First-principles data

When Mn2GeS4 (No. 62) is calculated with r2SCAN meta-GGA, the largest spin moment within a sphere is 4.34 μB, the mean spin splitting in the top 1 eV of filled states is 0.021 eV, the mean spin splitting in the bottom 1 eV of empty states is 0.020 eV and the best other order less best altermagnet is 6.5 meV per magnetic atom. Measurements on it find an ordered moment of 4.7 μB (orthorhombic, for Mn, 4.2 K). We ran r2SCAN meta-GGA on AlCrV6 (No. 38) and found that its largest spin moment within a sphere is 0.65 μB.